[PBEsol] diarsenic triselenide, I at the Se position (site 1 of 3) in a sheet, 16.7% I doping (remark: doubtful: the cells may be in different spin or electronic states, so their differences needn't come from the stated change): calculated widest gap near the Fermi level = 0.374 eV